DFT results

When RuSi [P213] (on the lattice of CoSi) is calculated with LAK, the calculated bandgap is 0.34 eV. We ran HSE06 on Si<sub>4</sub>CGe<sub>3</sub> [No. 6] (under uniaxial strain of +3.6% in the [001] direction) (remark: doubtful: the step to a band edge, which was taken from another method's bands, may not hold here) and found that its calculated bandgap is 0.00 eV. We ran HSE06 on SnSi3 [R3m] and found that its calculated bandgap is 0.73 eV. When WVO<sub>4</sub> [No. 14] (AFM, alternating (001) planes) is calculated with vdW-DF-cx, the calculated bandgap is 0.00 eV.